Calculated properties

Compound, Symmetry, Theory, G [GPa], Tensile modulus [GPa]
InHg₂AgSe₄, No. 8, r2SCAN+rVV10, 12, 33
Cs2SiTe3, C2/m, r2SCAN+rVV10, 5, 13
Sc₁₀CsTe₁₂, No. 10, r2SCAN+rVV10, 19, 49
Ca3AgSi3, C2/m, DFT-r2SCAN, 41, 101